Within PET-OMat-S (machine-learned potential), the (001) surface of RhAsS (P213) (8.6 Å film) is found to have a γ_surf of 1.00 J m-2.
Within WC, the (110) surface of Ti2MnIn (P4/mmm) (4.3 Å film) is found to have an E_vac − EF of 4.03 eV.
W on the La site in T′-La2CuO4 (I4/mmm) (1/10 substitution) was studied in HSE06, where its substitution energy equals 4.40 eV.
Within HSE06, Mo substituting for Nb in HfNb2C2 (C2/m) (1 in 14) is found to have a DOS within ~0.4 eV of EF of 0.232 states/eV per atom.
Within BEEF-vdW, the (100) surface of MnNi3 (I4/mmm) (3.5 Å film) (remark: not the ground state) is found to have a total magnetic moment per atom of 1.49 μB per atom.
Be substituting for Al in Pt3Al (Pm-3m) (1 in 8) was studied in r2SCAN, where its DOS within ~0.4 eV of EF equals 0.607 states/eV per atom.
A (1 0 0)-oriented surface of tetragonal Ir4Co5 (I4/mmm) (7.7 Å thick layer) was studied in HSE06, where its DOS within ~0.2 eV of EF equals 0.496 states/eV per atom, its spin polarization near the Fermi level equals -6.30 % and its largest local spin magnetic moment μ_spin equals 2.312 μB.
trigonal H2P2ZrO6 (P-3) was studied in HSE06+D3, where its electron band mass equals 1.02 m₀.
Mo substituting for Ti (site 1 of 2) in D024 TiPt3 (P63/mmc) (1 in 8) was studied in r2SCAN+SOC, where its DOS within ~0.4 eV of EF equals 0.572 states/eV per atom.
Within r2SCAN, Zn on the Cu site (site 1 of 3) in orthorhombic Cu5In (Cmmm) (1/30 substitution) is found to have a substitution energy of 0.00 eV.
Within SCAN+rVV10, tetragonal Ba2Sr4Bi3O2 (I4/mmm) is found to have a DOS within ~0.4 eV of EF of 0.581 states/eV per atom.
Within LAK, monoclinic Sr4Mg4Ga3Sn (Pm) is found to have a DOS within ~0.4 eV of EF of 0.551 states/eV per atom.
monoclinic Na2Li2PtO4 (Cm) was studied in HSE06 (remark: doubtful: a missing or small moment may come from starting with too little spin, or none), where its theoretical Eg equals 0.95 eV.
Within PBEsol, tetragonal FeRhNi2 (I4/mmm) is found to have a DOS within ~0.2 eV of EF of 0.923 states/eV per atom, a Fermi-surface average of vF of 2.501 10⁵ m/s, a spin polarization near the Fermi level of -38.61 %, an arithmetic mean of the Voigt and Reuss shear moduli of 102.7 GPa, an E_Hill of 267.9 GPa and a C11 of 301.1 GPa.
Within r2SCAN+rVV10, hexagonal LaCoZn (P-62m) is found to have a theoretical Eg of 0.00 eV.
Within HSE06, a (11-20)-oriented surface of rhombohedral InGaNAs (R3m) (5.6 Å thick layer) is found to have a CBM depth below vacuum of 4.39 eV.
A neutral B vacancy in Ga4BAs5 (R3m) (40-atom cell, from the pure elements) was studied in HSE06 (remark: doubtful: it includes the strain energy of another functional's geometry), where its E_f equals 0.95 eV.
A (11-20)-oriented surface of rhombohedral GeSi3C (R-3m) (5.4 Å thick layer) was studied in r2SCAN, where its γ_surf equals 1.10 J m-2.
A (10-10)-oriented surface of hexagonal La3CoAl3Sn2 (P-62m) (6.4 Å thick layer) was studied in MACE-MPA-0 (machine-learned potential), where its γ_surf equals 0.76 J m-2.
Ir substituting for Rh in SrRhPF (P4/nmm) (1 in 8) was studied in LDA (remark: doubtful: it includes the strain energy of another functional's geometry), where its substitution energy equals 0.33 eV.
Se on the Te site in tetragonal V2Te (P4/nmm) (1/8 substitution) was studied in r2SCAN, where its DOS within ~0.4 eV of EF equals 0.771 states/eV per atom.
Within r2SCAN, S on the O site (site 2 of 2) in a sheet of ScOI (1/8 substitution) is found to have an a-axis length of 4.004 Å, a unit-cell parameter b of 7.317 Å, a distance between the outermost atomic planes of 6.473 Å, a mean distance between the dopant and its 4 nearest neighbours of 2.404 Å and a change in the in-plane area per atom of 4.838 %.
Within PBEsol, a neutral vacant As site (site 3 of 4) in rhombohedral InAl5As6 (R3) (24-atom cell, μi = μi(pure element)) (remark: doubtful) is found to have an E_f of 4.00 eV.
A (0 0 1)-oriented surface of orthorhombic CaMgGe (Pnma) (12.4 Å thick layer) was studied in LDA, where its theoretical Eg equals 0.00 eV.